Within r²SCAN, Sc₂N (#141) is found to have a resistivity ρ at 300 K of 97 micro-ohm cm.
Zr₃N₄ (#166) was studied in PET-OMat-S (machine-learned potential), where its formation energy per atom equals -1.6 eV/atom.
TaW₂Cr (#44) was studied in LDA, where its calculated band gap equals 0.0 eV.
CdGa₂SiAs₄ (#121) was studied in GGA-PBEsol, where its calculated minimum direct band gap equals 0.349 eV.